First-principles data

compound; space group; method; result
TaSnO3F; Cc, monoclinic; r2SCAN, static, by perturbation theory; "powder's static d 3.30 pm/V; largest static d for like polarisations 6.15 pm/V"
LiNbO3-type ZnTiO3; R3c; r2SCAN, static, by perturbation theory; "powder's static d 10.91 pm/V; static d for like polarisations in the best direction 25.50 pm/V"
orthorhombic KH2PO4; -; r2SCAN, static, by perturbation theory; "powder's static d 0.34 pm/V; largest static d for like polarisations 0.56 pm/V"
VO2F; Pna21, orthorhombic; r2SCAN, static, by perturbation theory; "powder's static d 15.10 pm/V; static d for like polarisations in the best direction 21.49 pm/V"
BeMgSiO4; I-4, tetragonal; r2SCAN, static, by perturbation theory; "powder's static d 0.06 pm/V; largest static d for like polarisations 0.09 pm/V"
Nb2SnO6; R3m, rhombohedral; r2SCAN, static, by perturbation theory; "powder's static d 18.99 pm/V; largest static d for like polarisations 24.79 pm/V"